1. rhombohedral PbSnSi6 (#160), at the lattice parameters of SnGeSi6: DFT-PBE K0 79 GPa
2. orthorhombic HgPbO2 (#51): revPBE (remark: doubtful: it relaxed to a cell whose proportions differ from the given one's by over 8%) average volume per atom 17.0 Å^3/atom
3. GeWO5 (Pmma), +1.5% uniaxial strain along [100], other dimensions held: DFT-PBE mean NN distance 1.903 Å, d_min(Ge–first shell) 1.865 Å, d_max from Ge to its first coordination shell 2.012 Å
4. orthorhombic SiO2 (#64): DFT-PBEsol a-axis length 9.101 Å, b-axis length 10.20 Å, c lattice constant 8.997 Å, ρ_calc 1.911 g/cc, mean NN distance 1.612 Å, d_min(O–first shell) 1.609 Å; vs measured: SiO2 (amorphous, fused quartz glass): density = 2.2 g/cm³ (293 K)
5. 10H-ZnS (#186): DFT-PBE harmonic mean of the directional hole effective masses 0.397 m₀; vs measured: ZnS (wurtzite, P63mc): hole mass = 0.6 m_e
6. rhombohedral ordered Cd0.5Zn0.5O (#160), under biaxial strain of +1% in the (11-20) plane: DFT-PBE a-axis length 3.444 Å, c lattice constant 17.40 Å, ρ_calc 5.909 g/cc, mean NN distance 2.054 Å, d_min(Cd–first shell) 2.198 Å, d_max from Cd to its first coordination shell 2.238 Å
7. Cd3ZnTe2Se2 (Cmm2), -0.5% biaxial strain in the (010) plane: PET-OMat-S (machine-learned potential) energy relative to the unstrained structure 0.350 meV per atom, mean in-plane stress σ∥ (positive = tensile) -0.361 GPa
8. trigonal As2InB3N6 (#156), P = 8 GPa: DFT-r2SCAN density of states within about 0.4 eV of the Fermi energy 0.240 states/eV per atom
9. Sc2InGaO6 (R3), -1.5% uniaxial strain along [1-100]: DFT-PBEsol effective mass of electrons 0.43 m₀
10. tetragonal Bi (#129), P = 3 GPa: revPBE density of states within about 0.2 eV of the Fermi energy 0.555 states/eV per atom, Fermi-surface average of vF 13.37 10⁵ m/s
11. thiogallate-type Al2CdSe4, under biaxial strain of +0.8% in the (001) plane: DFT-PBEsol softest optical mode frequency at q = 0 (negative if unstable) 64.37 cm^-1, relative permittivity εr (electronic contribution, averaged over directions) 6.458, directionally averaged long-wavelength refractive index 2.541, refractive index difference ne − no -0.031
12. rhombohedral Ti2AlCuO6 (#146), under biaxial strain of -1.2% in the (0001) plane: DFT-r2SCAN (remark: without LO-TO splitting) top zone-centre optical mode 745 cm^-1
13. hexagonal BN, under biaxial strain of +2% in the (0001) plane: HSE06@PBE theoretical bandgap energy 4.64 eV; vs measured: unstrained BN (hexagonal, P63/mmc): band gap = 6.0 eV (direct)
14. orthorhombic AlB7N8 (#35), -3% [001] uniaxial strain: GFN1-xTB (tight binding) (remark: doubtful: it relaxed to a cell whose proportions differ from the given one's by over 8%) harmonic mean of the directional hole effective masses 0.976 m₀, energy relative to the unstrained structure 17.08 meV per atom, σ (uniaxial, tension positive) -17.86 GPa
15. Ba4InNbO8 (C2/m), +2% biaxial strain in the (100) plane: DFT-PBE (remark: doubtful) harmonic mean of the directional hole effective masses 1.819 m₀
16. ScHf3Al12 (P4mm): DFT-PBE a-axis length 4.011 Å, c lattice constant 17.18 Å, ρ_calc 5.432 g/cc, mean NN distance 2.837 Å